{"compound": "wurtzite AlN", "space_group": "P63mc", "system": "Ca on Al's site next to Li on Al's site, charge -2, spin 1/2, about Cs symmetry, nucleus: N with 3 Al at 1.82 to 1.83 Å and 1 Li at 1.98 Å, 3.07 Å from the atom with the most spin, mean of 2 alike", "method": "HSE06", "nitrogen-14 hyperfine interaction tensor eigenvalue closest to zero [MHz]": 1.02, "¹⁴N principal hyperfine coupling constant (middle by magnitude) [MHz]": 1.04, "principal ¹⁴N hyperfine coupling constant of largest magnitude [MHz]": 5.25, "part of the ¹⁴N hyperfine constant a_iso due to core-electron spin polarization [MHz]": -1.23}